{"compound": "Al3NPSb", "space_group": "Cm, #8", "method": "DFT (r2SCAN)", "shortest P–neighbor distance in the first coordination shell [Å]": 2.349, "maximum distance from P to its first-shell neighbors [Å]": 2.403}
{"compound": "ZrPtP2Cl2", "space_group": "Pm, #6", "method": "PBE+D3(BJ)", "shortest P–neighbor distance in the first coordination shell [Å]": 2.283, "maximum distance from P to its first-shell neighbors [Å]": 2.737}
{"compound": "AlB5P6", "space_group": "Cm, #8", "method": "DFT (PBE)", "shortest P–neighbor distance in the first coordination shell [Å]": 1.952, "maximum distance from P to its first-shell neighbors [Å]": 2.257}
{"compound": "ScGa2BP4", "space_group": "Pm, #6", "method": "DFT (PBE)", "shortest P–neighbor distance in the first coordination shell [Å]": 2.001, "maximum distance from P to its first-shell neighbors [Å]": 2.534}
{"compound": "GeSi2P4", "space_group": "P2_1/m, #11", "method": "DFT (PBEsol)", "shortest P–neighbor distance in the first coordination shell [Å]": 2.233, "maximum distance from P to its first-shell neighbors [Å]": 2.359}
{"compound": "In5P3Sb2", "space_group": "Cm", "method": "DFT (PBEsol)", "shortest P–neighbor distance in the first coordination shell [Å]": 2.540, "maximum distance from P to its first-shell neighbors [Å]": 2.589}
{"compound": "In2GaAl2P5", "space_group": "Cm", "method": "DFT (PBE)", "shortest P–neighbor distance in the first coordination shell [Å]": 2.378, "maximum distance from P to its first-shell neighbors [Å]": 2.576}
{"compound": "MoP2", "space_group": "C2/m", "method": "DFT (PBE)", "shortest P–neighbor distance in the first coordination shell [Å]": 2.214, "maximum distance from P to its first-shell neighbors [Å]": 2.770}
{"compound": "Ga2PAs", "space_group": "Cm, #8", "method": "DFT (PBEsol)", "shortest P–neighbor distance in the first coordination shell [Å]": 2.360, "maximum distance from P to its first-shell neighbors [Å]": 2.386}